SevenNet-l3i5 (machine-learned potential) run on C2Co3Cr4Ir (Cm) finished: isotropic aggregate V_S = 2.636 km/s, Debye temperature from elastic constants = 403.2 K
r²SCAN+rVV10+SOC run on (100)-oriented Mo2V3W3 surface (Immm), 7.7 Å film finished: density of states N(E) averaged over approximately E_F ± 0.2 eV = 0.917 states/eV per atom